| compound | space group | lab value | method | result |
|---|---|---|---|---|
| AuK5P2 | P63/mmc | - | HSE | computed least direct gap 1.29 eV; computed band gap with spin-orbit coupling 1.23 eV; computed least direct gap with spin-orbit coupling 1.23 eV |
| rhombohedral BaCeO3 | R-3c | BaCeO3 (Pnma): optical gap 3.1 eV (powder, onset of absorption edge, air-annealed, optical transmission) | r²SCAN | r2SCAN gap without the coupling 2.52 eV |
| CsSe3SiTl | P-1 | - | HSE | computed band gap 2.61 eV |
| BaS4Sb2 | Cc | - | r2SCAN+rVV10 | hole mass (at 4° from a) 1.1 m_e; hole mass (along b) 1.6 m_e; hole mass (at 4° from the normal to the ab plane) 2.8 m_e |
| AgAlGa2Y | I-4m2 | - | r²SCAN | permittivity at 633 nm (ε1) -0.40; permittivity at 633 nm (ε2) 22 |
| AgCl6Na2Sc | R3 | - | r2SCAN+rVV10 | energy above hull 11 meV/atom; cohesive energy 3.74 eV/atom; density 2.89 g/cm³ |
| Ir4La2MnSi3 | P-4m2 | - | r²SCAN | mean Bader basin volume (La) 19.5 Å³; mean Bader basin volume (Mn) 11.5 Å³; mean Bader basin volume (Ir) 22.9 Å³; mean Bader basin volume (Si) 12.0 Å³ |
| LiNpO2(PO4) | P-1 | - | HSE | computed band gap 3.80 eV |